* AFI-SiO$_2$ (355 K, 1 bar), N$_2$ containing 10% SF$_6$: VASP (PBE-D3) selectivity 251
* CAN-AlPO$_4$ (350 K, 2.5 bar), N$_2$ containing 10% SF$_6$: VASP (PBE-D3) selectivity 209